First-principles data

At the HSE level, trigonal GaHgInF6 in P312 shows a theoretical Eg (direct) of 2.363 eV and a median energy of optical excitations of 6.755 eV.
At the PBEsol+D3(BJ) level, orthorhombic C8O4Se2 in Pnnm shows a theoretical Eg (direct) of 1.200 eV.
At the HSE level, trigonal Zn2Be4Se5Te in P3m1 ((0001) biaxial strain, ε = +0.5%) shows a theoretical Eg (direct) of 2.877 eV, an E(ε) − E(0) of 0.372 meV per atom and an average in-plane normal stress (+ tensile, − compressive) of 0.749 GPa.
At the LDA level, Sn2TiS4Se2 in P3m1 (remark: doubtful: the gap is so narrow that the bands may be crossed or inverted) shows a theoretical Eg (direct) of 0.203 eV.
At the v2-sregTM level, rhombohedral GaAlSe2Te in R3m shows a theoretical Eg (direct) of 0.372 eV.
According to DD-PBE0, Ga2O2ClBr in Pmm2 has a theoretical Eg (direct) of 4.992 eV.
At the TASK level, trigonal InSeBr in P3m1 shows a theoretical Eg (direct) of 3.138 eV.
According to r2SCAN0+SOC, monoclinic Bi2MgO4 in C2/m (at a pressure of 1.5 GPa) has a theoretical Eg (direct) of 4.314 eV.
According to mBJ, M'-TaLuO4 ((100) biaxial strain, ε = +2%) has a theoretical Eg (direct) of 5.565 eV.
At the GGA-PBEsol level, CTe2 in R-3c shows a theoretical Eg (direct) of 1.169 eV.
According to HSE, trigonal GaSc2F9 in P-3m1 (-1.2% axial strain in the [0001] direction) has a theoretical Eg (direct) of 9.060 eV, an E(ε) − E(0) of 0.560 meV per atom and a stress along the uniaxial loading direction (positive for tension) of -0.765 GPa.
At the r2SCAN+rVV10 level, trigonal PtSnHfS6 in P-31c shows a theoretical Eg (direct) of 1.741 eV.
At the GGA-PBEsol level, ZnTe (shear strain of +1.2% between the [110] and [001] directions) shows a theoretical Eg (direct) of 1.218 eV. As measured, unstrained ZnTe (cubic, F-43m) has a band gap of 2.2 eV (298 K).
At the HSE06+D3 level, monoclinic C2H6O6 in P2_1/c (at a pressure of 1.5 GPa) shows a theoretical Eg (direct) of 5.544 eV.
According to r2SCAN+D4, trigonal GaIn3Se4 in P3m1 has a theoretical Eg (direct) of 0.783 eV.
According to M05-2X, orthorhombic CSi5 in C222 has a theoretical Eg (direct) of 2.423 eV.
At the TM level, cubic Kr in Fm-3m shows a theoretical Eg (direct) of 7.349 eV. In experiments on Kr (solid, Fm-3m), the band gap is 11.6 eV (single crystal).
At the HSE level, tetragonal In2CdO4 in P-42m shows a theoretical Eg (direct) of 2.167 eV, a G_VRH of 23.20 GPa, a Hill-averaged Young's modulus of 63.18 GPa, an elastic constant C11 of 92.25 GPa, an elastic constant C12 of 79.14 GPa and an elastic constant C13 of 63.19 GPa.
According to ωB97X, triclinic C28H26N4S4 in P-1 (at a pressure of 3 GPa) has a theoretical Eg (direct) of 4.562 eV.
According to optB86b-vdW, tetragonal Al2GaIn2P5 in I-4m2 has a theoretical Eg (direct) of 1.457 eV.
At the GW (G₀W₀@r2SCAN) level, Cd5SSeTe3 in R3m shows a theoretical Eg (direct) of 1.030 eV.
At the evGW0@r2SCAN level, triclinic C8H10N2O6 in P1 shows a theoretical Eg (direct) of 6.617 eV.
According to GW (G₀W₀@PBE), rhombohedral Sn2Ni2TaY in R3m has a theoretical Eg (direct) of 1.178 eV.
At the HSE level, orthorhombic Ag2GeSTe2 in Cmc2_1 (+1.6% axial strain in the [100] direction) shows a theoretical Eg (direct) of 0.888 eV and a median energy of optical excitations of 3.748 eV.
At the HSE level, scrutinyite (PbO2) (-1.6% axial strain in the [100] direction) shows a theoretical Eg (direct) of 0.179 eV.
At the GGA-PBEsol level, rhombohedral Zn3Hg2S5 in R3m (-3% axial strain in the [1-100] direction) shows a theoretical Eg (direct) of 0.434 eV.
According to PBE0, triclinic C11H6ClO3P in P-1 (at a pressure of 1.5 GPa) has a theoretical Eg (direct) of 4.034 eV.
At the GGA-PBEsol level, monoclinic SnTa2O6 in C2/m ((001) biaxial strain, ε = -2.4%) shows a theoretical Eg (direct) of 2.595 eV.
According to r2SCAN+D3(BJ), monoclinic Pt2SnSe6 in C2/m (+0.5% axial strain in the [010] direction) has a theoretical Eg (direct) of 1.188 eV.
According to rev-vdW-DF2, PbH4 in C2/c has a theoretical Eg (direct) of 3.688 eV.
According to HSEsol, rhombohedral Sn3TiS6Se2 in R-3m has a theoretical Eg (direct) of 1.143 eV and a median energy of optical excitations of 4.919 eV.
At the HSE12s level, tetragonal SnSc4Sb2Se in I-42m shows a theoretical Eg (direct) of 1.027 eV.